DFT results

According to hybrid DFT (HSE06), the (010) surface of K2NaInSb2 [Cmce] (ending in K over Sb, from the bulk band edges) has an IP of 2.7 eV.